Calculated properties

| formula | space group | case | functional | remark | result |
|---|---|---|---|---|---|
| InGaO$_3$ | R32, No. 155 | N at the O position (next to 2 Ga and 2 In), 16.7% N substitution | revPBE | - | net magnetic moment of the simulation cell (spin only) 1 Bohr magnetons; highest spin moment of any atom 0.726 Bohr magnetons |
| Cd$_2$SSe | P3m1, No. 156 | (11-20) face, 4.2 Å thick | HSE06@PBE | - | electron affinity 3.55 eV |
| 3R-MoSe2 | R3m | sheet, 2 layers | PBE+D3(BJ) | doubtful | VBM depth below vacuum 4.98 eV |
| LiBi$_2$ | Cmcm, No. 63 | (010) face, 7.6 Å thick | GGA-PBEsol | - | mean NN distance 3.007 Å; slab thickness between the outermost nuclei 5.866 Å; min. internuclear distance 2.966 Å |
| TaS2 | - | sheet | GGA-PBEsol | - | lattice constant a 3.297 Å; mean NN distance 2.459 Å; thickness between the outermost atoms 3.115 Å; mean bond length at the Ta site for 6-fold coordination 2.459 Å |
| Pd$_6$InPb | P4/mmm, No. 123 | - | MACE-MPA-0 (machine-learned potential) | - | mixing energy relative to Pd$_3$In and Pd$_3$Pb in the Pm-3m structure -5.706 meV atom⁻¹ |
| L12 Ni$_3$Fe | - | (111) face, 10.2 Å thick | revPBE | - | electron work function 4.88 eV |
| CsRbSnIBr$_5$ | Imm2, No. 44 | - | GGA-PBEsol | - | formation energy from the elements -1.35 eV/atom |